crystal & space group & system & theory & result \\
\hline
Ge₂Te₃ & P-31m & - & Boltzmann transport at a constant relaxation time (r2SCAN's bands fitted to HSE06's, with spin-orbit coupling) & peak power factor with electrons at 600 K for 10 fs 28.3 μW/(cm K²); peak power factor with electrons at 600 K for 10 fs along the best axis 30.3 μW/(cm K²); peak power factor with holes at 600 K for 10 fs 28.6 μW/(cm K²); peak power factor with holes at 600 K for 10 fs along the best axis 38.9 μW/(cm K²); conductivity mass with 10²¹ electrons per cm³ at 600 K 0.43 mₑ; Seebeck coefficient with 10²¹ electrons per cm³ at 600 K from the bands alone -50 μV/K \\
CaCdO₂ & Fd-3m & temperature: 600, bands: hse06, doping: 21 & Boltzmann transport at a constant relaxation time (r2SCAN's bands fitted to HSE06's, with spin-orbit coupling) & peak power factor with electrons at 600 K for 10 fs 6.3 μW/(cm K²); peak power factor with electrons at 600 K for 10 fs along the best axis 6.3 μW/(cm K²); ratio of the best axis's peak power factor with electrons at 600 K to the worst axis's at that doping 1.0; Seebeck coefficient with 10²¹ holes per cm³ at 600 K from the bands alone 224 μV/K; conductivity mass with 10²¹ holes per cm³ at 600 K 1.51 mₑ; complexity factor with 10²¹ holes per cm³ at 600 K 7.7 \\
Cs₂HgCdBr₆ & Fm-3m & temperature: 600, bands: hse06, doping: 21 & Boltzmann transport at a constant relaxation time (r2SCAN's bands fitted to HSE06's, with spin-orbit coupling) & peak power factor with electrons at 600 K for 10 fs 4.2 μW/(cm K²); peak power factor with electrons at 600 K for 10 fs along the best axis 4.2 μW/(cm K²); ratio of the best axis's peak power factor with electrons at 600 K to the worst axis's at that doping 1.0; Seebeck coefficient with 10²¹ holes per cm³ at 600 K from the bands alone 93 μV/K; conductivity mass with 10²¹ holes per cm³ at 600 K 0.84 mₑ; complexity factor with 10²¹ holes per cm³ at 600 K 2.8 \\
cubic perovskite cesium cadmium bromide & - & temperature: 600, doping: 21 & r2SCAN with spin-orbit coupling & peak power factor with electrons at 600 K for 10 fs 5.0 μW/(cm K²); peak power factor with electrons at 600 K for 10 fs along the best axis 5.0 μW/(cm K²); conductivity mass with 10²¹ holes per cm³ at 600 K 1.90 mₑ; peak power factor with holes at 600 K for 10 fs 54.7 μW/(cm K²); peak power factor with holes at 600 K for 10 fs along the best axis 54.7 μW/(cm K²) \\
Cu₂CdSiS₄ & I-42m & temperature: 600, doping: 21 & r2SCAN with spin-orbit coupling & peak power factor with electrons at 600 K for 10 fs 5.1 μW/(cm K²); peak power factor with electrons at 600 K for 10 fs along the best axis 5.6 μW/(cm K²); conductivity mass with 10²¹ holes per cm³ at 600 K 1.93 mₑ; peak power factor with holes at 600 K for 10 fs 59.4 μW/(cm K²); peak power factor with holes at 600 K for 10 fs along the best axis 71.3 μW/(cm K²) \\
ZnGa₂SiN₄ & I-4 & temperature: 600, bands: hse06, doping: 21 & Boltzmann transport at a constant relaxation time (r2SCAN's bands fitted to HSE06's, with spin-orbit coupling) & peak power factor with electrons at 600 K for 10 fs 6.0 μW/(cm K²); peak power factor with electrons at 600 K for 10 fs along the best axis 6.3 μW/(cm K²); ratio of the best axis's peak power factor with electrons at 600 K to the worst axis's at that doping 1.2; Seebeck coefficient with 10²¹ holes per cm³ at 600 K from the bands alone 179 μV/K; conductivity mass with 10²¹ holes per cm³ at 600 K 1.46 mₑ; complexity factor with 10²¹ holes per cm³ at 600 K 4.5 \\